- ordered Zr₀.₅Ti₀.₅N (space group R3̄m), Mo substitutional on Ti, 1/7 substitution: PBE substitutional energy 2.76 eV
- Mg₂O₃Zn (space group Immm), neutral vacant Zn site, 30-atom supercell: PBE calculated max. energy gap near E_F 3.082 eV, calculated gap between the highest occupied and lowest unoccupied levels 0.000 eV
- FeMnNi₅Pt (space group P4/mmm), Li substitutional on Ni (next to 4 Mn and 8 Ni), 10% Li doping: PBEsol unit cell dimension a 3.608 Å, lattice parameter c 7.052 Å, average nearest-neighbor distance at the 12-coordinate dopant site 2.525 Å, per-atom volume change ΔV/V_0 0.436 %
- InAlN2 (space group P3m1), neutral Li interstitial, under +1.5% of biaxial strain in the (0001) plane (on the ordered crystal's own axes), 36-atom cell, from the pure elements: SevenNet-0 (machine-learned potential) formation energy 0.02 eV
- (100)-oriented O₄TiW surface (space group Imm2), 4.0 Å slab: r2SCAN electron affinity χ 3.90 eV
- (001)-oriented rutile titanium dioxide surface, 5.9 Å slab: PBE surface energy 0.87 J m-2 [experiment: TiO2 (rutile, P42/mnm): mean surface energy = 2.2 J/m² (calorimetry)]
- CMoW (space group P2₁/c): PBEsol formation energy -0.16 eV per atom
- C₄NbTi₃ (space group Pmmm), N substitutional on C (site 3 of 3), 1/16 substitution: PBEsol unit cell dimension a 3.066 Å, b-axis lattice constant 4.333 Å, lattice parameter c 6.124 Å, average nearest-neighbor distance at the 6-coordinate dopant site 2.183 Å, per-atom volume change ΔV/V_0 -0.304 %
- Mg3P2 (space group P-3m1), (11-20) surface, 12.4 Å film: r2SCAN electron affinity χ 3.03 eV
- (112̄0)-oriented ClCs₂PTi surface (space group P6̄m2), 4.3 Å slab: r2SCAN calculated electronic band gap 1.03 eV
- (110)-oriented Al₃NiRu surface (space group I4mm), 8.6 Å slab: r2SCAN D(E) averaged from about 0.2 eV below to about 0.2 eV above E_F 0.399 states/eV per atom
- delafossite LaCuO2 (space group R-3m), (10-10) surface, 7.8 Å film: WC (remark: doubtful: it includes the strain energy of another functional's geometry) surface energy 1.78 J m-2
- gallium telluride (space group R3m), isolated sheet, 2 layers thick: PBE+D3(BJ) mean nearest-neighbour (NN) spacing 2.564 Å, separation of the outermost nuclei along the surface normal 13.32 Å, average layer spacing d_avg 8.307 Å
- ordered Sc₀.₆Al₀.₄N (space group Immm): PBE transverse acoustic velocity v_T in polycrystalline form 5.979 km/s, θ_D from elastic constants 903.9 K
- O₂PbSn (space group P4mm), isolated sheet, 1L: r2SCAN (remark: doubtful: it includes the strain energy of another functional's geometry) formation energy -1.25 eV per atom
- IrO₄Ti, (100) thin film, ~10 Å thick ({110} of the parent tetragonal lattice), outermost O replaced by Se: PBEsol calculated electronic band gap 0.00 eV